Calculated properties

## short-circuited Ru(0001)/wurtzite AlN(0001)/Ru(0001) capacitor, 8 cation planes thick, hcp Ru strained to fit the film, abrupt single-domain model, with 1/3 N removed for each outermost cation at its top interface, polarized toward the top interface, at the interface that the polarization points toward
r2SCAN+rVV10 results
remark: not checked against measurements; the film reconstructed here
number of contacts per unit area between film Al and electrode Ru atoms: 36.0 per nm²
shortest Al(film)–Ru(electrode) distance: 2.57 angstrom
average Al–Ru contact length (Al in the film, Ru in the electrode): 2.60 angstrom